{"compound": "GaAl5PAs5", "space_group": "Cm", "method": "MACE-MPA-0 (machine-learned potential)", "remark": "without LO-TO splitting", "top optical phonon [cm⁻¹]": 389}